Simulation summary

Compound & Space group & Case & Functional & Remark & Result & experiment \\
\hline
Be2(BO3)F & R32 & - & r2SCAN meta-GGA & - & computed band-gap energy 6.9 eV & - \\
LiGaSiTe4 & I-4 & - & HSE06 hybrid DFT & - & mean atomic volume 32 Å^3/atom & - \\
YPdCu4 & F-43m & - & r2SCAN meta-GGA & - & mean atomic volume 14 Å^3/atom & - \\
BaZnO2 & Cmcm & - & r2SCAN with independent particles and HSE06's gap, where absorption reaches 1 per μm & by direct transitions alone, 1.08 eV above the indirect gap & E(α = 1 μm⁻¹) 3.76 eV & - \\
Al2VO4(PO4) & C2 & - & r2SCAN meta-GGA & - & theoretical density 2.26 g/cm3; crystal binding energy relative to isolated atoms 5.99 eV per atom & - \\
ordered Cs0.5Rb0.25K0.25Br & R-3m & - & r2SCAN+rVV10 & - & magnetic moment per atom 0.0 Bohr magnetons per atom & - \\
TlCoO2 & P21/m & - & r2SCAN+U & - & ΔEf -1.0 eV per atom & - \\
HfO(ClO2)2 & I212121 & - & HSE06, on the structure from r2SCAN, of the electrons alone, at long wavelengths & - & birefringence Δn calculated with HSE06 0.067; refractive index n (HSE06) 1.711 & - \\
PtCu2Be3 & R3m & - & r2SCAN meta-GGA & - & ΔEf -0.3 eV per atom & - \\
Na2CaSbH & P4/mmm & - & HSE06 hybrid DFT & - & mean atomic volume 22 Å^3/atom & - \\
BaLa2Ti3O10 & Cmcm & - & r2SCAN meta-GGA & - & mean atomic volume 13 Å^3/atom & - \\
Cs2BiReO6 & Cm & - & r2SCAN meta-GGA & without LO-TO splitting & highest optical phonon frequency at Γ 1011 cm-1 & - \\
La2O2Se & P-3m1 & - & r2SCAN meta-GGA & - & theoretical density 6.20 g/cm3; E_compound − E_competing phases -117 meV atom⁻¹; crystal binding energy relative to isolated atoms 6.61 eV per atom & - \\
YMgCd2 & Fm-3m & - & r2SCAN meta-GGA & - & r2SCAN resistivity of a square wire of width 8 nm at room temperature 22.8 uOhm cm & - \\
CaBe2N2 & P-3m1 & temperature: 300, carriers: holes, doping: 19 & r2SCAN meta-GGA & - & ε∞ used in AMSET 5.2; static dielectric constant εs (AMSET input) 13.8; effective polar phonon energy 84 meV; longitudinal elastic stiffness given to AMSET 361 GPa & - \\
LiMgPd & Pnma & wavelength: 633, thickness: 10 & PBE, from the optical spectrum & - & free-carrier plasma energy 5.70 eV & - \\
K4BaP2 & R3m & - & PBEsol, quasi-harmonic to first order & - & orientationally averaged linear TEC α at room temperature (GGA-PBEsol) 31.2 ppm/°C; GGA-PBEsol mean Grüneisen coefficient at room temperature 1.51; αV BT (300 K, PBEsol) 1.83 MPa/K & - \\
La2Cu & I4/mmm & - & r2SCAN meta-GGA & - & magnetic moment per atom 0.0 Bohr magnetons per atom & - \\
CsKSnF4 & Pnma & - & r2SCAN meta-GGA & - & ΔEf -2.7 eV per atom & - \\
Ag4PbSI4 & P3m1 & - & r2SCAN meta-GGA & - & theoretical density 5.76 g/cm3; E_compound − E_competing phases 33 meV atom⁻¹; crystal binding energy relative to isolated atoms 2.58 eV per atom & - \\
V3Ru3Si2 & R32 & - & r2SCAN+rVV10 & - & mean atomic volume 13 Å^3/atom & - \\
Cs2W3O9(TeO3) & P63 & - & r2SCAN meta-GGA & - & largest e33 over all crystal orientations 0.89 C/m²; highest longitudinal piezoelectric charge constant 23.2 pC/N; highest longitudinal piezoelectric g constant 207.4 mV m/N; largest shear component of the piezoelectric tensor dij 34.0 pC/N; piezoelectric d coefficient for hydrostatic loading 15.0 pC/N; maximum electromechanical coupling coefficient k_t² 15.4 % & - \\
CaHgO2 & R-3m & - & r2SCAN meta-GGA & - & effective hole mass mh* along the direction of largest mass 2.39 m_0; vertical energy spacing from the valence band edge to the next band below 0.00 eV; minimum CB to CB+1 separation ΔE_min around the CBM 3.66 eV; smallest separation ΔE_min to the next band for near-edge hole states 0.00 eV; energy separation between the CBM and the opposite-spin conduction band edge 0.00 eV; splitting between the spin-up and spin-down valence band maxima 0.00 eV & - \\
CaTiO3 & R3c & - & r2SCAN meta-GGA & - & static relative permittivity 54 & CaTiO3 (Pnma): static permittivity 162 (ceramic, at 1.5 GHz) \\